* InScN$_2$ in Amm2, no. 38, neutral In vacancy (site 3 of 3), 24-atom cell: DFT-PBE average outward displacement of the defect's nearest neighbors 0.115 Å, largest host-atom relaxation distance 0.132 Å
* ZrHf$_3$O$_8$ in I$\bar{4}$2m, no. 121, neutral O vacancy (next to 1 Hf and 1 Zr), 24-atom cell: DFT-PBEsol average outward displacement of the defect's nearest neighbors -0.063 Å, largest host-atom relaxation distance 0.141 Å
* shandite-type Sn$_2$Co$_3$S$_2$, neutral S vacancy, 28-atom cell: DFT-PBEsol average outward displacement of the defect's nearest neighbors -0.029 Å, largest host-atom relaxation distance 0.129 Å
* CuZrSi$_2$ in P4/nmm, no. 129, neutral Zr vacancy, 32-atom cell: DFT-PBEsol average outward displacement of the defect's nearest neighbors -0.056 Å, largest host-atom relaxation distance 0.114 Å
* L11 CuPt in R$\bar{3}$m, no. 166, neutral Cu vacancy, 32-atom cell: DFT-PBE average outward displacement of the defect's nearest neighbors -0.021 Å, largest host-atom relaxation distance 0.025 Å
* delta′-NbN in P63/mmc, neutral N vacancy, 36-atom cell: DFT-PBE average outward displacement of the defect's nearest neighbors 0.004 Å, largest host-atom relaxation distance 0.032 Å
* HgPt$_2$Se$_3$ in P$\bar{3}$m1, no. 164, neutral Se vacancy, 36-atom cell: DFT (LDA) average outward displacement of the defect's nearest neighbors -0.126 Å, largest host-atom relaxation distance 0.221 Å
* germanium nitride in I$\bar{4}$3d, no. 220, neutral N vacancy, 28-atom cell: DFT-PBE average outward displacement of the defect's nearest neighbors -0.082 Å, largest host-atom relaxation distance 0.122 Å
* GeSi$_2$O$_6$ in C2, no. 5, neutral O vacancy (site 3 of 3), 36-atom cell: DFT-PBEsol average outward displacement of the defect's nearest neighbors -0.315 Å, largest host-atom relaxation distance 0.526 Å
* AlInO$_3$ in C2/m, no. 12, neutral In vacancy, 30-atom cell: DFT-PBEsol average outward displacement of the defect's nearest neighbors 0.206 Å, largest host-atom relaxation distance 0.428 Å
* LaFe4P12 in Im-3, neutral Fe vacancy, 34-atom cell: DFT-PBEsol average outward displacement of the defect's nearest neighbors 0.014 Å, largest host-atom relaxation distance 0.027 Å
* BiSb$_3$Te$_6$ in Cm, no. 8, neutral antisite Bi on the Te sublattice (site 2 of 6), 30-atom cell: PBE+D3(BJ) average outward displacement of the defect's nearest neighbors -0.040 Å, largest host-atom relaxation distance 0.078 Å
* ordered AlTe0.25Se0.25S0.5 in P3m1, neutral aluminum vacancy defect (site 2 of 4), 32-atom supercell: PBE+D3(BJ) average outward displacement of the defect's nearest neighbors 0.042 Å, largest host-atom relaxation distance 0.496 Å
* Al$_6$PAs$_2$Sb$_3$ in P3m1, no. 156, neutral antisite Al on the Sb sublattice (site 1 of 3), 48-atom cell: DFT-PBEsol average outward displacement of the defect's nearest neighbors -0.064 Å, largest host-atom relaxation distance 0.128 Å
* In$_7$Te$_{10}$ in R32, no. 155, neutral In vacancy (site 3 of 3), 34-atom cell: DFT-PBEsol average outward displacement of the defect's nearest neighbors -0.052 Å, largest host-atom relaxation distance 1.342 Å
* Zn3SSe2 in P3m1, neutral Zn vacancy (next to 1 S and 3 Se), 24-atom cell: DFT-PBEsol average outward displacement of the defect's nearest neighbors -0.122 Å, largest host-atom relaxation distance 0.138 Å